Calculated properties

## monoclinic ZrO2 (space group P21/c), N on O's site next to interstitial H, charge -1, spin 1/2, on the O site with 3 Zr at a mean 2.09 Å, about C1 symmetry, nucleus: Zr with 7 O at 2.03 to 2.30 Å, 3.97 Å from the atom with the most spin
HSE06 results
remark: hardly checked against measurements for such a metal; this charge is never the stable one; much of the isotropic part may be the PAW potential's error; the isotropic part is numerically unsure by about 3 MHz; the orbital term is left out, and may be large; the isotropic part lacks core polarization
A(⁹¹Zr) principal value (smallest in magnitude): 4.92 MHz
zirconium-91 principal hyperfine coupling (intermediate in magnitude): 5.30 MHz
⁹¹Zr principal hyperfine coupling constant of largest magnitude: 7.81 MHz